According to PBEsol on HSE06 geometries, Os on Hf's site in monoclinic HfO2 [P21/c] (charge -1, spin 1/2, about C1 symmetry, nucleus: Hf with 7 O at 2.03 to 2.26 Å, 3.33 Å from the atom with the most spin) has a net unpaired spin inside the atomic Voronoi polyhedron of 0.002 electrons.

At the r²SCAN level, F_O in cubic O3Sc2 (total spin moment of 0 μB in the +1 charge state and 1 μB in the 0 charge state) (remark: such values missed their lab check) shows an E_rel (q = +1, from the q = 0 geometry) of 1.18 eV, a HR factor, q = +1, starting at the q = 0 geometry of 24, an effective phonon energy ħΩ in charge state +1, along the +1/0 configuration coordinate of 43 meV, an effective phonon energy ħΩ in charge state 0, along the +1/0 configuration coordinate of 38 meV and a photoluminescence linewidth at 0 K for recombination of a valence-band hole with the defect in charge state 0 of 0.61 eV.

According to TASK on r2SCAN+rVV10 geometries, a ferroelectric o-phase (Pca21) HfO2 (001) layer between two grounded W (110) contacts (8 cation planes thick, bcc W strained to fit the film, abrupt single-domain model, polarization counted from cubic fluorite, with 1/2 N added for each outermost cation at its top interface, polarized away from the top interface) (remark: not checked against measurements) has an electric field across the film thickness (negative when opposing the polarisation) of 2.2 MV/cm.

According to PBEsol on r2SCAN geometries, vacancy-mediated migration of W in Al3Ru2 [I4/mmm, #139] (occupying the Al lattice site, associated with a missing Al atom) (remark: the same calculation in r2SCAN missed its lab check) has a diffusion activation energy at constant vacancy concentration of 1.33 eV.

At the optB88-vdW//rev-vdW-DF2 level, the reaction SiH2Cl2* → SiH2Cl* + Cl* on Si-terminated TaSi2(10-12) precovered with 7.9 CH3O per nm² (1.53 nm² cell) (remark: the same calculation in rev-vdW-DF2 missed its lab check on clean surfaces' barriers; the layer has a lower arrangement that the search missed; the saddle has no imaginary mode on a rigid slab; the surface itself rearranges; counts from the reactant's rearranged layer; the top may be too high, as its layer is in a higher form than the reactant's; the search may have missed a lower arrangement of the layer; may include a further rebuilding of the surface; a lower path, on which other bonds change too, may exist; the barrier may be too low, as DFT didn't follow the whole path) shows a transition-state energy relative to the gas-phase reactant of 0.51 eV.

At the transition-state theory on RPBE with r2SCAN+rVV10's prefactor level, a single aluminum adatom on iridium (111) subjected to 3% in-plane biaxial compression (remark: not checked against measurements) shows a Γ_hop per path in the easiest direction at 25 °C of 1.1e+10 s⁻¹, a Γ_hop per path in the easiest direction at 100 °C of 3.5e+10 s⁻¹ and a Γ_hop per path in the easiest direction at 250 °C of 1.4e+11 s⁻¹.

At the r2SCAN+rVV10 level, the etch step (*Ge)(*GeH)2GeF + HF(g) → (*GeH)2GeF2 + *GeH (HF breaking the Ge-Ge back bond) on Ge(110), with one H on each top Ge atom (1.36 nm² cell) (remark: not checked against measurements) shows a ΔE_ads prior to reaction (< 0 when bound) of -0.43 eV and a product energy minus the sum of the isolated reactant energies of -0.05 eV.

At the optB88-vdW on rev-vdW-DF2 geometries level, an ordered monolayer of the thiol C10H5F17S (R-SH → RS* + H*, R = 1H,1H,2H,2H-perfluorodecyl, H* on a surface anion) on bare monoclinic ZrO2(001) (1.86 molecules per nm², 1 per cell) (remark: not checked against measurements; the surface may rebuild to a lower form) shows a grafting energy per molecule from the vapour onto the ungrafted surface (favourable when negative) of -2.72 eV.

At the HSE06 level, a vanadium substitutional on Ti in anatase O2Ti (charge 0, spin 1/2, about Cs symmetry, nucleus: O with 1 V at 1.87 Å and 2 Ti at 1.97 to 1.98 Å, 1.87 Å from the atom with the most spin) shows an isotropic ¹⁷O hyperfine constant A_iso of 3.80 MHz, an anisotropic part b of the ¹⁷O hyperfine interaction (A∥ = a_iso + 2b) of -3.94 MHz, a ¹⁷O quadrupolar coupling constant CQ of 0.95 MHz, an electric field gradient asymmetry parameter of 0.09, a net unpaired spin inside the atomic Voronoi polyhedron of -0.005 electrons and a s-projected spin magnetization within the atom's PAW sphere of -0.001 electrons.

According to LC-ωPBE-D3(BJ)/SMD//B3LYP-D4, the cleavage of the Hf–O bond by HF in water for the Hf(OH)F2-OHf(OH)3 cluster model of HfO2 (3 additional explicit H₂O, etchant at 1 mol L⁻¹, path starting with binding of the new group at the metal center) (remark: this method missed its lab check; includes the metal's uptake of water; the metal may hold too few waters; forms with a further bridge, which can be much lower, were left out) has a relative Gibbs energy of the pre-reactive complex (25 °C, separated reactants as zero) of -102.1 kJ/mol, an activation free energy ΔG‡ from the isolated reactants to TS1 at 25 °C (H transfer with formation of the Hf-F bond) of -83.5 kJ/mol, a Gibbs free energy of the intermediate (bond intact, new non-water ligand on the metal) relative to the separated reactants at 25 °C of -169.5 kJ/mol, a Gibbs energy of the Hf–O cleavage transition state (TS2) at 25 °C measured from the reactants at infinite separation of -104.4 kJ/mol and a G_rel of the product complex (25 °C, reference: infinitely separated reactants) of -125.5 kJ/mol.

At the RPBE on r2SCAN geometries level, Ni migration by the vacancy mechanism in MoP [P-6m2] (on P's site, paired with a vacancy of P) (remark: not checked against measurements) shows a solute–vacancy binding energy (positive = attractive) of -0.02 eV.

At the HISS level, the Al_Si–Zr_Si complex in alpha-quartz O2Si [P3_221, #154] (total spin moment of 1 μB in the 0 charge state and 0 μB in the -1 charge state) (remark: the pair isn't bound at some charges; from an extrapolated curve; such barriers missed their lab check, and real ones can be far lower) shows a classical activation energy for hole capture at charge -1, from the CC diagram of 0.17 eV.

According to HSE06, an O vacancy with added NH near the interface of HfO2/SiO2 on Si(001) (model 2) (0.0 Å deep in Si, interface 1, top SiO2/Si(001) interface) (remark: one site in one model; the passivant doesn't stay bonded at the defect; this method missed its lab check) has a Fermi contact coupling of 14N at the atom carrying the most spin, charge state +1 of 7.0 MHz.

According to r²SCAN, TiAl [P4/mmm] (L10 structure, in compression along [110], other stresses relaxed) has a small-strain Young's modulus of 169 GPa.

At the DD-r2SCAN level, the Te_As–V_Ga complex in AsGa (energetically preferred configuration in each charge state) shows a transition level ε(-2/-1) measured from the VBM of 0.52 eV, a d(ET − EV)/dp, -1/-2 level of -7 meV/GPa and a pressure coefficient of the depth of the (-1/-2) charge transition level below the conduction band edge of 121 meV/GPa.

At the r²SCAN level, Ga2O3 [R-3c, #167] (corundum prototype, [2-1-10] tensile test, uniaxial stress state) (remark: past the first instability in r2SCAN) shows a lateral strain normal to both the tensile axis and [01-10] at 11.6% elongation of -2.2 %, a lateral strain normal to both the tensile axis and [01-10] at 12.1% elongation of -2.2 %, a lateral strain normal to both the tensile axis and [01-10] at 12.5% elongation of -2.3 %, a lateral strain normal to both the tensile axis and [01-10] at 13.1% elongation of -2.4 %, a lateral strain normal to both the tensile axis and [01-10] at 13.8% elongation of -2.4 % and a lateral strain normal to both the tensile axis and [01-10] at 15% elongation of -2.6 %.